Simulation summary

Q: What does PBEsol give for rutile-structured TiO2 with 1 aluminum substituted for titanium and 1 interstitially incorporated hydrogen per 8 formula units (most stable ordering in the search, (001) layer under +2% equibiaxial strain, P1 phase, a ≤ b along the ideal rutile axes, evaluated for one domain at constant strain and 0 K) (remark: the same calculation in r2SCAN+rVV10 missed its lab check; the cell is polar, so this may be a frozen ferroelectric's response; r2SCAN+rVV10 missed a lab check of how strain shifts anatase's soft mode; undoped rutile TiO2 comes out much too soft)?
A: The through-thickness polarization induced by a 1 MV/cm field (polarity with the stronger response) is 15.15 μC/cm2 and the stored energy density U (E = 1 MV/cm, out of plane, softer polarity) is 7.18 J/cm³.

Task: estimate the LDA result for perovskite SrTiO3:La,Al (1 La_Sr + 1 Al_Ti per 4 f.u.) (lowest arrangement found, (111) film clamped to the lattice of SrRuO3, space group P1, pseudocubic axes a ≤ b ≤ c, single domain at 0 K and fixed strain) (remark: the same calculation in r2SCAN+rVV10 missed its lab check; functionals disagree on how polar it is; for one orientation of the dopants; the cell is polar, so this may be a frozen ferroelectric's response; r2SCAN+rVV10 missed a lab check of how strain shifts anatase's soft mode; omits the quantum motion that keeps real SrTiO3 non-polar).
Answer: through-thickness polarization induced by a 1 MV/cm field (polarity with the stronger response) 9.77 μC/cm2 and stored energy density U (E = 1 MV/cm, out of plane, softer polarity) 4.63 J/cm³

Task: estimate the PBEsol result for perovskite SrTiO3 with 4 Ba for Sr in 8 formula units (one quasi-random cell, (001) film at -3% biaxial strain, space group P42mc, pseudocubic axes a ≤ b, single domain at 0 K and fixed strain) (remark: the same calculation in r2SCAN+rVV10 missed its lab check; for one orientation of the dopants; the cell is polar, so this may be a frozen ferroelectric's response; r2SCAN+rVV10 missed a lab check of how strain shifts anatase's soft mode; omits the quantum motion that keeps real SrTiO3 non-polar).
Answer: through-thickness polarization induced by a 1 MV/cm field (polarity with the stronger response) 2.00 μC/cm2 and stored energy density U (E = 1 MV/cm, out of plane, softer polarity) 1.01 J/cm³

Task: estimate the LDA result for TiO2 in the rutile structure with Al on 1 of the Ti sites and F on 1 of the O sites in 8 formula units (most stable configuration found, (001)-oriented film, 0% in-plane biaxial strain, Cm symmetry, axes of the ideal rutile cell, a ≤ b, monodomain, fixed strain, 0 K) (remark: the same calculation in r2SCAN+rVV10 missed its lab check; r2SCAN+rVV10 missed a lab check of how strain shifts anatase's soft mode; undoped rutile TiO2 comes out much too soft).
Answer: through-thickness polarization induced by a 1 MV/cm field (polarity with the stronger response) 9.83 μC/cm2 and stored energy density U (E = 1 MV/cm, out of plane, softer polarity) 4.83 J/cm³